r2SCAN+rVV10 run on HfTi2N3Cl3 (Pmmn) finished: computed energy gap = 1.20 eV
r2SCAN+rVV10 run on PtZrSe2S2 (P-3m1) finished: computed energy gap = 0.43 eV
hybrid DFT (HSE06) run on MnAlSb2O6 (P1) finished: computed energy gap = 2.67 eV
hybrid DFT (HSE06) run on Li4BeTeBr4 (P3m1) finished: computed energy gap = 3.94 eV
hybrid DFT (HSE06) run on ThHfSe4 (P2/m) finished: computed energy gap = 1.74 eV
an optimally tuned hybrid with spin-orbit coupling run on Ba2GaTaO6 (Fm-3m) finished: computed energy gap = 6.00 eV
hybrid DFT (HSE06) run on TlBI4 (I41/amd) finished: computed energy gap = 3.35 eV
r2SCAN+rVV10 run on Ba4Bi2O (I-42d) finished: computed energy gap = 0.11 eV
DFT (r2SCAN) run on Ni7Se6 (P-62m) finished: computed energy gap = 0.00 eV
hybrid DFT (HSE06) run on BaSe2 (barium diselenide) (C2/c) finished: computed energy gap = 1.67 eV
hybrid DFT (HSE06) run on K2Ba4S5 (P2/m) finished: computed energy gap = 2.72 eV
DFT (r2SCAN) run on NaAuF2 (R-3m) finished: computed energy gap = 1.85 eV